DFT results

Ir(111) (clean surface), Cl atom (bonded to 3 Ir of the surface) of reacted Si2Cl6 (split into Cl2Si (on Ir), Cl3Si (on Ir) and Cl (on Ir)), coverage 0.98 per nm² by r2SCAN ΔSCF on r2SCAN+rVV10 geometries (remark: not checked against measurements; other products may be lower) -> Cl 2p3/2 core-level shift (CLS) from Cl bound to Si in gas-phase Si$_{2}$Cl$_{6}$ after conversion to the vacuum scale by adding the adsorbate-free surface's work function -2.20 eV, initial-state Cl 2p3/2 chemical shift referenced to Si-bonded Cl in the free Si$_{2}$Cl$_{6}$ molecule, after adding the surface's pre-adsorption work function 1.27 eV, Cl 2p3/2 core-level shift minus its initial-state part, both relative to Cl bonded to Si in gas-phase Si$_{2}$Cl$_{6}$ and with the adsorbate-free surface work function added -3.47 eV
amorphous InGaZnO$_{4}$ quenched at 270 K/ps, O atom (neighbours Zn at 1.93 Å (which has 3 O), Zn at 2.02 Å (4 O), In at 2.10 Å (5 O), In at 2.25 Å (6 O); 2.25 Å from the defect) at an O vacancy (charge +2; the missing O was bonded to 1 In and 3 Zn; nearest metals Zn at 1.9 Å, Zn at 2.1 Å, In at 2.6 Å, Zn at 2.9 Å and Ga at 3.3 Å) by r2SCAN meta-GGA (remark: not checked against measurements; a learned potential made the glass; includes a lasting rearrangement of the glass; without the cell's charged background, about 0.2 eV higher per unit of positive charge; with the core hole its sign may differ) -> O 1s BE shift (initial state only) vs. mean O BE of the defect-free film 0.56 eV, defect-induced initial-state shift in the O 1s binding energy of the same atom 0.67 eV
vacant O site near the boundary between non-crystalline La$_{2}$O$_{3}$ and non-crystalline SiO$_{2}$, 0.5 Å into the amorphous La2O3 from interface 1, total charge 0, reaction: the O vacancy + H2 → 2 H on its cations by RPBE + transition-state theory with a kT/h prefactor (remark: one path at one site in one model; not checked against measurements) -> log10 of the ZPE-corrected reverse rate constant in s⁻¹ at 125 °C 2.4, log10 of the ZPE-corrected reverse rate constant in s⁻¹ at 400 °C 6.9
an isolated pair of neutral H and W atoms, lowest electronic state found, relative to the separate atoms by scalar-relativistic ωB97M-V (remark: not checked against measurements; lacks spin-orbit coupling, which matters here) -> interaction energy at a separation of 0.45 Å 176.4 eV, interaction energy at a separation of 0.5 Å 129.8 eV, interaction energy at a separation of 0.6 Å 72.62 eV, interaction energy at a separation of 0.7 Å 41.98 eV, interaction energy at a separation of 0.8 Å 24.61 eV, interaction energy at a separation of 0.9 Å 14.24 eV
cubic diamond (C), interstitial nitrogen, charge +1, no free-carrier scattering, 1e20 defects/cm³ by r2SCAN + T-matrix and Boltzmann transport (remark: this method missed its lab check on dopants that give free carriers) -> average defect scattering rate of 4 THz phonons from the force-constant difference alone 2.8 ns⁻¹, average defect scattering rate of 6 THz phonons from the force-constant difference alone 23 ns⁻¹, average defect scattering rate of 8 THz phonons from the force-constant difference alone 160 ns⁻¹, average defect scattering rate of 12 THz phonons from the force-constant difference alone 220 ns⁻¹, average defect scattering rate of 16 THz phonons from the force-constant difference alone 140 ns⁻¹, average defect scattering rate of 24 THz phonons from the force-constant difference alone 100 ns⁻¹
the reaction SiCl2I2* → SiClI2* + Cl* on Si-terminated PtSi(011) (axes b < a < c) by RPBE//rev-vdW-DF2 (remark: a pose with a barely broken bond is lower; further bonds break past the saddle; the reactant is unbound in this method, so this means little) -> activation energy (E$_{a}$) relative to the adsorbed reactant state 0.55 eV
amorphous phase of In-Ga-Zn-O with 1:3:6 cation stoichiometry, Zn atom (bonded to 3 O at 1.83 to 2.01 Å), defect-free, quenched sample 1 by r2SCAN meta-GGA (remark: such values missed their lab check; a learned potential made the glass) -> ⁶⁷Zn C_Q 55.8 MHz, quadrupolar asymmetry 0.56
TaN (space group P$\bar{6}$m2), Mo solute, rich limits set by the pure elements or spontaneous vacancies, ignoring other compounds by PBEsol on r2SCAN geometries (remark: the same calculation in r2SCAN missed its lab check) -> Q (V_Ta mechanism, equilibrium, Ta-rich, from the most stable site) 7.22 eV, N-rich equilibrium activation enthalpy of diffusion via V_Ta, with its most stable site as the zero of energy 4.55 eV
ferroelectric LiTaO$_{3}$, arsenic substitutional on tantalum by DD-RSH-CAM -> transition level ε(0/+) measured from the VBM 1.94 eV, transition level ε(0/+) measured down from the CBM 4.68 eV, transition level ε(2−/0) measured from the VBM 4.58 eV, transition level ε(2−/0) measured down from the CBM 2.04 eV
a single Al adatom at an A step (with a square microfacet), with Ge in every second site of its edge, of Al(111) by transition-state theory on r2SCAN+rVV10 (remark: this method missed its lab check on barriers; the adatom is metastable, as it's lower once it enters or rearranges the surface; the added element's arrangement is assumed; the prefactor is assumed, and may be tenfold off) -> exchange rate per path for step descent at 25 °C 4.7e+09 s⁻¹, exchange rate per path for step descent at 100 °C 1.7e+10 s⁻¹, exchange rate per path for step descent at 250 °C 7.5e+10 s⁻¹
otherwise H-covered 4H-SiC(11-20), reaction H(g) + Cl* → HCl(g) (abstraction by a radical) at a surface Si atom, a neighbouring C bears H, 1.07 nm² cell by HSE06-D3(BJ)//r2SCAN+rVV10 (remark: r2SCAN+rVV10 missed its lab check on barriers) -> E$_{a}$ from the adsorbed state 0.58 eV, TS energy vs. separated reactants 0.56 eV, reverse barrier from the adsorbed products 0.35 eV, ΔE‡_overall, largest rise from any state to a subsequent one, desorption step included 0.58 eV
gas-phase dissociation SiMe2(NMe2) → SiMe(NMe2) + CH3 by ωB97M-V//ωB97X-D3(BJ) (remark: not checked against measurements) -> 0 K bond dissociation energy 1.95 eV
amorphous SiO$_{2}$ with 4.1 OH/nm², band of the rock of CH3 bonded to N (mixed with the antisymmetric deformation of CH3 bonded to N; the highest in wavenumber of 6 such; one mode per cell) at the reacting site after the step O-H* + SiMe2(NMe2)2 → O-SiMe(NMe2)2* + CH4, 1.5 nm² cell by r2SCAN+rVV10 (remark: one small patch, and a learned potential made the glass; the product may have lower forms) -> proportion of the band due to the named motion 49 %
gas-phase dissociative electron attachment e⁻ + Ge(O)Me → GeO + CH3⁻ by B2GP-PLYP-D3(BJ)//ωB97X-D3(BJ) (remark: not checked against measurements) -> thermochemical threshold E$_{th}$(0 K) 0.45 eV
Na substituting for In in free-standing monolayer InSe by rev-vdW-DF2 (remark: the same atoms are lower as another defect; not checked against measurements) -> formation energy when neutral (from bcc Na and solid In) 0.71 eV
wurtzite Al$_{0.67}$Sc$_{0.33}$N(0001) film sandwiched between Ti-terminated TiN(111) electrodes under short-circuit conditions, 8 cation planes thick, ordered alloy with zigzag chains of the rarer cation, rock-salt TiN strained to fit the film, abrupt single-domain model, with 2/3 N added for each outermost cation at its top interface by TASK on r2SCAN+rVV10 geometries (remark: not checked against measurements; the electrode is strained by up to 5.6%; an electrode reconstructed; such voltages were far off in lab checks, mostly with the wrong sign) -> internal bias voltage at zero displacement field (top minus bottom electron barrier height) 0.69 V
diamond cubic Si (space group Fd-3m), Rh on Si's site, net spin 1 μB at charge 0 and 0 μB at charge -1 by HSE06 hybrid DFT -> transition level ε(−/0) measured from the VBM 0.88 eV, transition level ε(−/0) measured down from the CBM 0.26 eV; vs measured: Si (Fd-3m): defect level below the conduction band 0.32 eV (for Rh, acceptor, substitutional), defect level below the conduction band 0.32 eV (single crystal, for Rh, acceptor, substitutional, quenched sample)
monoclinic HfO2 (space group P21/c), Al on Hf's site, charge +1 by DFT (PBEsol) -> nearest-neighbor Al–O distance 1.80 angstrom, d(Al–O) for the 2nd closest O atom 1.85 angstrom, d(Al–O) for the 3rd nearest O atom 1.89 angstrom, 4th shortest Al–O interatomic distance 1.91 angstrom, 5th shortest Al–O interatomic distance 1.98 angstrom, 6th shortest Al–O interatomic distance 2.45 angstrom
wurtzite AlN, aluminum-site vacancy neighboring a sulfur substitutional on nitrogen, charge -2, atom: S with 3 Al at 2.20 to 2.23 Å, part of the defect by PBEsol ΔSCF on r2SCAN geometries (remark: such values missed their lab check, which had only other elements) -> S 2p BE shift referenced to the sulfur-on-nitrogen defect with charge +1 -2.13 eV
monoclinic (P21/c) Hf0.5Zr0.5O2 with Er on 12.5% of the cation sites and compensating vacancies on 3.12% of the O sites, stress-free, one quasi-random Hf14Zr14Er4O62 cell by DFT (PBEsol) (remark: not checked against measurements; 4f levels left out) -> calculated electronic band gap (counting any defect levels) 3.58 eV
one molybdenum atom on a free-standing graphene sheet with a 21.8° tilt boundary of 5- and 7-membered carbon rings by RPBE on r2SCAN+rVV10 geometries (remark: the same calculation in r2SCAN+rVV10 missed its lab check) -> binding energy at the global-minimum site with respect to the free atom, positive if bound 0.18 eV, E$_{TS}$ (through-sheet penetration, free atom = 0) 3.48 eV, ΔE$_{min}$ (ref. adatom on pristine sheet) -0.36 eV, relative energy of the pass-through transition state (zero: adatom on pristine sheet) 3.31 eV
monoclinic (P21/c) ZrO2 with S on 6.25% of the anion sites, stress-free, Zr32O60S4 cell by DFT (PBEsol) -> average clamped static dielectric constant 23.3, minimum principal value of the static relative permittivity tensor at fixed strain 19.2, intermediate principal low-frequency dielectric constant at constant strain, ionic plus electronic 24.1, maximum principal static dielectric constant, strain-clamped 26.6
gaseous WF⁻, quintet, anion of: tungsten monofluoride by ωB97X-D3(BJ) -> zero-point energy E$_{ZP}$ 0.033 eV, harmonic frequency ω$_{e}$ 534 cm^-1
zinc-blende GeSi (space group F-43m), interstitial F by r2SCAN meta-GGA -> Bader charge of the F atom in charge state +1 -0.90 e, Bader charge of the F atom in charge state -1 -0.91 e